titanium nitride (Fm3̄m), in uniaxial strain normal to (100), lateral lattice held | DFT (r2SCAN) | longitudinal modulus (at small strain): 629 GPa
molybdenum (Im3̄m), in uniaxial strain normal to (110), lateral lattice held | DFT (r2SCAN) | longitudinal modulus (at small strain): 427 GPa
tantalum nitride (P6̄m2), WC-type structure, in uniaxial strain normal to (10-10), lateral lattice held | DFT (r2SCAN) | longitudinal modulus (at small strain): 677 GPa